Simulation summary

At the r2SCAN+rVV10 level, CsLuTe2 [P63/mmc] shows a valence-band separation Ev1 − Ev2 of 0.00 eV. At the r2SCAN+rVV10 level, Br5Cs2GeLi [Cmc21] shows a valence-band separation Ev1 − Ev2 of 0.00 eV. According to r2SCAN+rVV10, PoS2Sc2 [Immm] has a valence-band separation Ev1 − Ev2 of 0.65 eV. At the r2SCAN meta-GGA level, NaH2F3 [Pnma] shows a valence-band separation Ev1 − Ev2 of 0.00 eV. At the r2SCAN+rVV10 level, C4H22Cl3NdO10 [P-1] shows a valence-band separation Ev1 − Ev2 of 0.11 eV. According to r2SCAN meta-GGA, IO6Pa [R-3] has a valence-band separation Ev1 − Ev2 of 0.00 eV. According to r2SCAN meta-GGA, Ba3Ga2O8Zr [P-3m1] has a valence-band separation Ev1 − Ev2 of 0.00 eV. At the r2SCAN meta-GGA level, Li2NbOF5 [C2] shows a valence-band separation Ev1 − Ev2 of 0.03 eV.